- PbMg$_{2}$I$_{6}$ (#160), -1.6% uniaxial strain along [0001]: PBE+D3(BJ) V/N 35.6 Å3/atom
- TiCr3O6 (R3): r²SCAN (remark: doubtful) density of electronic states g(E) within roughly 0.2 eV on either side of the Fermi level 0.321 states/eV per atom, degree of spin polarisation around E$_{F}$ -98.98 %, maximum spin magnetic moment on a single atom 2.926 μ_B
- HfPt$_{2}$SSe$_{5}$, ultrathin sheet: GGA-PBE (remark: doubtful) VBM depth below vacuum 5.49 eV
- Pb$_{3}$C$_{2}$Ge (#44): PBE+D3 bulk modulus 58 GPa